Computed values

Pt35GeS36 (space group Pmm2) by r2SCANh → total magnetic moment per atom 0.0 Bohr magnetons per atom
LiMgZnBeScSe5 (space group P1, #1) by r2SCAN → total magnetic moment per atom 0.0 Bohr magnetons per atom
Co2IrPd6 (space group P-3m1, #164) by r2SCAN (remark: the magnetic order is undecided) → total magnetic moment per atom 0.0 Bohr magnetons per atom
YMnBi2 (space group P-3m1, #164) by r2SCAN → total magnetic moment per atom 1.0 Bohr magnetons per atom
Ru7IrB16 (space group Imm2, #44) by r2SCAN → total magnetic moment per atom 0.0 Bohr magnetons per atom
BaMo2O5F4 (space group P2_1, #4) by HSE06+D3 → total magnetic moment per atom 0.0 Bohr magnetons per atom
NbGe2 (niobium digermanide) (space group P6_222, #180) by r2SCAN-L → total magnetic moment per atom 0.0 Bohr magnetons per atom
Sn2GeO6 (space group P321, #150) by r2SCAN → total magnetic moment per atom 0.0 Bohr magnetons per atom
ordered Ge0.875Si0.125O2 (space group P2, #3) by r2SCAN → total magnetic moment per atom 0.0 Bohr magnetons per atom
Mg4CrZn5Sn6As16 (space group P-4, #81) by r2SCAN+rVV10 → total magnetic moment per atom 0.0 Bohr magnetons per atom
LaInN2 (space group I-42d, #122) by HSE06 → total magnetic moment per atom 0.0 Bohr magnetons per atom
In2SbSeS (space group P-3m1, #164) by r2SCAN+rVV10 → total magnetic moment per atom 0.0 Bohr magnetons per atom
Cu3NiO6 (space group Cmmm, #65) by r2SCAN (remark: the magnetic order is undecided) → total magnetic moment per atom 0.2 Bohr magnetons per atom
K2CaCu2Ge2Se6 (space group C2, #5) by r2SCAN → total magnetic moment per atom 0.0 Bohr magnetons per atom
Ta2Ga5Al (space group P21) by r2SCAN → total magnetic moment per atom 0.0 Bohr magnetons per atom
BaIn2Te2Se2 (space group Pnma, #62) by r2SCAN+rVV10 → total magnetic moment per atom 0.0 Bohr magnetons per atom